Calculated properties

intermetallic Sr2Bi (I4/mmm); r2SCAN+rVV10; magnetic moment 0.00 μB/atom
LiSn2Cl5 (lithium tin chloride) (P1); HSEsol; calculated least direct gap 3.68 eV; calculated band gap with spin-orbit coupling 3.22 eV; density 3.35 g/cm³; energy above competing phases 42 meV/atom
CoF4 (cobalt fluoride) (P21/c); r2SCAN+U; volume 12.3 Å³/atom
Fe2RhP (I-4); r2SCAN; largest atomic moment 2.91 μB; magnetisation 1.32 T; size of the spin polarisation at Fermi level 48 %; lead of parallel spins over the best other order 17.3 meV per magnetic atom